- zinc-blende ZnSe (space group F-43m), Cu-for-Zn substitution (Cu_Zn): HSE closest copper–selenium distance, charge state 0 2.41 Å, displacement of Cu from the lattice site in charge state 0 0.01 Å, closest copper–selenium distance, charge state -1 2.41 Å, displacement of Cu from the lattice site in charge state -1 0.00 Å
- free-standing 1T-PtSe2 monolayer with Cu at the Pt site: HSE (remark: such sites, shapes and spins missed their lab check) nearest-neighbor distance of the Cu atom (to Se) in the +1 charge state 2.39 Å, Cu Bader charge, charge state +1 0.46 e, total spin moment, charge state 0 1 μ_B, nearest-neighbor distance of the Cu atom (to Se) in the 0 charge state 2.41 Å, Cu Bader charge, charge state 0 0.50 e, total spin moment, charge state -1 2 μ_B
- 2H-WSe2 (space group P63/mmc), Cu on W's site: DD-RSH-CAM closest copper–selenium distance, charge state 0 2.43 Å, displacement of Cu from the lattice site in charge state 0 0.32 Å, closest copper–selenium distance, charge state -1 2.43 Å, displacement of Cu from the lattice site in charge state -1 0.36 Å, closest copper–selenium distance, charge state -2 2.43 Å, displacement of Cu from the lattice site in charge state -2 0.32 Å